| crystal | space group | case | theory | remark | result |
|---|---|---|---|---|---|
| gas-phase dissociative electron attachment e⁻ + PdCpH → PdCp + H⁻ | - | - | B2GP-PLYP-D3(BJ)//ωB97X-D3(BJ) | not checked against measurements; a structure keeps a stray imaginary mode | thermodynamic threshold (T = 0 K) 2.05 eV |
| metathesis reaction MoO(CH3)Cl3 + Al(CH3)3 → MoO(CH3)2Cl2 + Al(CH3)2Cl in the gas phase | - | - | ωB97X-D3(BJ) | - | ΔS_rxn at 298 K and 1 bar 4.0 J/(mol K); ΔZPE of reaction 5.5 kJ/mol |
| RuTi | Pm-3m | Cl at a vacancy trap on the Ru sublattice, Cl coordinated by 4 Ti and 1 Ru | DFT (r2SCAN) | - | minimum Cl-Ti distance 2.35 Å; minimum Cl-Ru distance 2.38 Å; distance from Cl to the nearest ideal Ru lattice site (vacant) 0.84 Å |
| periclase (MgO) | - | N_O–B_Mg, defect charge 0, Cs point symmetry | PBEsol at r2SCAN's lattice | - | B–N bond length at the defect 1.418 Å |
| a-Ta3N5 | - | one Ar atom | PBE0-D3(BJ) on r2SCAN+rVV10 geometries | not checked against measurements; a learned potential made the glass; in some cells a lower path may be missing, or what the saddle joins is unconfirmed, or the barrier is only a lower bound for its path, or counted from a lower form of the glass | median diffusion barrier over 5 cells (highest point on the lowest-barrier path through the glass, relative to the lowest-energy site) 4.44 eV |
| reaction Ru(PF3)2* → Ru(PF3)* + PF3* on Ru/Si-terminated CsCl-type RuSi(110) precovered with 14.4 Si per nm² | - | slab cell with a surface area of 0.97 nm² | r2SCAN+rVV10//rev-vdW-DF2 | this method puts whole depositions too far uphill; the surface itself rearranges; the layer rearranges into a higher form than its reference, and a lower one may exist; an adsorbed state may be short-lived | energy change of the surface reaction, each species adsorbed on its own 0.47 eV |
| NiAl | Pm-3m | Ru migration by the vacancy mechanism, starting from Ru on Al's site and a vacancy of Al, whose lowest pair has Ru moved to Ni's site | optB86b-vdW on r2SCAN geometries | not checked against measurements; a lower, disordered structure isn't counted; an upper bound; activation energies built on it missed their lab check | migration barrier in all three dimensions 2.04 eV; highest saddle-point energy for solute jumps, relative to the most stable solute–vacancy pair 1.13 eV |
| conversion of NH2OH and Si(OH)(GeH3)3 to Si(OH)(GeH3)2(ONH2) and GeH4 in an aqueous medium | - | undissociated solutes at 1 mol L⁻¹ in pure water, no explicit solvent molecules | LC-ωPBE-D3(BJ)/SMD//B3LYP-D4 | checked against only a few measurements | reaction Gibbs energy ΔrG at 25 °C -66.6 kJ/mol |
| monoclinic Ga2O3 | - | Mg_Ga–Ge_Ga, charge +1, spin 1/2, on the Ga site with 4 O at a mean 1.84 Å and the Ga site with 6 O at a mean 2.00 Å, about C1 symmetry, nucleus: Ga with 4 O at 1.82 to 1.91 Å, 3.27 Å from the atom with the most spin | hybrid DFT (HSE06) | the sign means little, as η is near 1 | CQ(⁶⁹Ga) 26.1 MHz; electric field gradient asymmetry parameter 0.95 |
| unmodified ruthenium (10-10) | - | ordered monolayer of the amine C12H27N (R-NH2 → RNH2*, R = dodecyl), surface density 4.36 molecules per nm², 1 in each cell | rev-vdW-DF2 | - | total number of gauche linkages in the tails 0 per cell; average number of molecule–surface bonds 1 per molecule; adsorbate–surface N–Ru bond length 2.22 Å |
| cubic Dy2O3 | - | indium-on-dysprosium substitution, 8a site, CN = 6 (O), d_avg = 2.28 Å | hybrid DFT (HSE06) | - | distance between In and its nearest neighbor O in the 0 charge state 2.21 Å; displacement of In from the lattice site in charge state 0 0.00 Å; distance between In and its nearest neighbor O in the -2 charge state 2.55 Å; displacement of In from the lattice site in charge state -2 0.46 Å |
| amorphous In-Ga oxide (In:Ga = 1:2) | - | O atom (bonded to 3 Ga; 2.52 Å from the defect) at interstitial H (charge -1; as a hydroxyl; nearest metals Ga at 2.4 Å, Ga at 2.5 Å, Ga at 2.7 Å, Ga at 2.8 Å and In at 3.2 Å) | DFT (r2SCAN) | such values missed their lab check; a learned potential made the glass; it may ionize in a larger cell; metals trap two of the electrons, and in HSE06 such forms are almost never as stable as charge +1; the sign means little, as η is near 1 | C_Q (e²qQ/h) of ¹⁷O -4.50 MHz; quadrupolar asymmetry parameter ηQ 0.98 |
| MoO2Br2(ads) → MoOBr2(ads) + O(ads) on Si-terminated tetragonal MoSi2(112), N(CH3)2-precovered at 4.0 nm⁻² | - | slab cell with a surface area of 1.24 nm² | harmonic transition-state theory on optB88-vdW//rev-vdW-DF2 | the same calculation in rev-vdW-DF2 missed its lab check on clean surfaces' barriers; the surface itself rearranges; any barrier to entering the layer is left out; may be too fast, as any rise to the separated fragments isn't counted | log10 γ (reaction probability per gas-phase collision with the surface, no blocking by the layer, 300 °C) 0.0 |
| wurtzite GaN | - | point defect Li_Ga, defect conc. 1E20/cm³, zero charge, 2 unpaired e⁻, temp. 300 K, relaxation-time approx. | r2SCAN + T-matrix and Boltzmann transport | this method missed its lab check; leaves out scattering by the defect's spin or reorientation; the change in the bonds probably reaches beyond the atoms calculated; sensitive to a small gap between the defect's levels | phonon frequency at 50% cumulative lattice thermal conductivity 2.0 THz; phonon mean free path at 50% cumulative thermal conductivity 650 nm |
| amorphous multicomponent oxide with In, Ga and Zn cations in a mole ratio of 1:3:2 | - | O atom (bonded to 2 Ga and 1 Zn; 2.55 Å from the defect) (the higher in shift of 2 such) at interstitial H (charge -1; as H on metal; nearest metals Ga at 1.8 Å, In at 2.1 Å, Ga at 2.5 Å, Zn at 2.6 Å and Ga at 2.6 Å) | DFT (r2SCAN) | not checked against measurements; a learned potential made the glass; usually not the lowest form at this charge; without the cell's charged background, about 0.2 eV higher per unit of positive charge; with the core hole its sign may differ | ΔEB(O 1s, initial state) with respect to the pristine-film O average -0.11 eV; defect-induced initial-state shift in the O 1s binding energy of the same atom -0.18 eV |
| cleavage of the Ge–O bond by HF in water for the Ge(OH)3-OGe(OH)3 cluster model of GeO2 | - | 2 additional explicit H₂O, etchant at 1 mol L⁻¹, associative reaction path | r2SCAN-D4/SMD//B3LYP-D4 | this method missed its lab check; the change with temperature is unreliable | log10 of the reaction rate per bond in 1/s from the Eyring equation at 80 °C with 1 M etchant 6.9 |
| low-density non-crystalline InGaZnO4 (mass density 5.24 g/cm³) | - | O atom (bonded to 1 In, 1 Ga and 1 Zn; 3.87 Å from the defect) at interstitial H (charge -1; as a hydroxyl; nearest metals Zn at 2.5 Å, Zn at 2.6 Å, In at 2.8 Å, Ga at 2.9 Å and Zn at 3.1 Å) | DFT (r2SCAN) | such values missed their lab check; a learned potential made the glass; the structure isn't a minimum in HSE06; metals trap two of the electrons, and in HSE06 such forms are almost never as stable as charge +1 | C_Q (e²qQ/h) of ¹⁷O 3.98 MHz; quadrupolar asymmetry parameter ηQ 0.25 |
| amorphous oxide of Ga and Zn in the atomic ratio 5:1 | - | Ga atom (bonded to 4 O; 2.52 Å from the defect) at an O vacancy holding two H (charge 0; as two H on metals; the missing O was bonded to 3 Ga; nearest metals Ga at 1.7 Å, Ga at 1.9 Å, Ga at 2.3 Å, Ga at 3.3 Å and Ga at 3.4 Å) | LAK on r2SCAN geometries | such values missed their lab check; a learned potential made the glass | ⁷¹Ga quadrupole coupling C_Q (eQV_zz/h) -12.0 MHz |
| homogeneous gas-phase protolytic reaction between WH2(O)F2 and H2 producing WH3(O)F and HF | - | - | ωB97X-D3(BJ) (ωB97X-V for some structures) | - | ΔS‡ (298 K, 1 bar, singlet path, vs. separated reactants) -115.3 J/(mol K); ΔZPE‡ (singlet, relative to separated reactants) 12.9 kJ/mol |
| migration of the N atom from a deeper site toward the Al-terminated (110) surface of Al3Ti | - | subsurface (up to 2.15 Å deep) → surface, most stable site of each, for the weakest-bound N at 5.7 atoms/nm² (4/cell), others still adsorbed | BEEF-vdW + harmonic transition-state theory on rescaled rev-vdW-DF2 geometries and vibrations | not checked against measurements | log10 k (k in s⁻¹) at 200 °C 10.2; log10 k (k in s⁻¹) at 300 °C 10.7; log10 k (k in s⁻¹) at 400 °C 11.0 |
| interstitial oxygen near the interface between amorphous Al2O3 and bixbyite In2O3(001) | - | 2.7 Å into the amorphous Al2O3 from interface 2, bonded to 1 Al + 1 In + 1 O at charge +2, bonded to 3 Al at charge -2 | TASK | one site in one model; a metastable level in HSE06; the defect moves or rebonds away from this site; not converged with the cell's size; its depth differs with its charge; the same calculation in HSE06 missed its lab check | E(-1/-2) − EV in bixbyite In2O3 1.90 eV |
| initially clean Au(100) after adsorption of 11.9 H atoms per nm² | - | removal of one surface atom as Au(g), 1.34 nm² slab cell | r2SCAN+rVV10 | not checked against measurements; an upper bound | ΔE_rem (minimum over sites found, any ligands supplied by the surface) 4.61 eV |
| bare β-Si3N4(0001) | - | Si atom (bonded to H and 3 C) of intact adsorbed SiHMe3, coverage 0.67 per nm² | r2SCAN ΔSCF on r2SCAN+rVV10 geometries | its lab check passed, but had no case like this; the surface is metastable, as it has a lower form; at best metastable, as a reacted form is lower | Si 2p3/2 core ionization energy (relative to the vacuum level of the surface with no adsorbate, calibrated using one experimental peak) 106.86 eV; binding energy offset of the silicon 2p3/2 photoemission peak from the substrate's own peak 0.05 eV; initial-state Si 2p3/2 chemical shift referenced to the substrate signal -0.10 eV; ΔBE_final(Si 2p3/2) vs. substrate peak 0.15 eV |
| pre-reaction complex of the gas-phase ligand exchange ReF6 + AlCl3 → ReClF5 + AlCl2F | - | in the doublet electronic state | ωB97X-D3(BJ) | - | S − ΣS(free reactants) at 298 K, 1 bar -151.3 J/(mol K); sum of Hirshfeld atomic charges Σq over the fragment from reactant 1 0.29 e; net spin population (α − β) on the first reactant moiety 1.00 |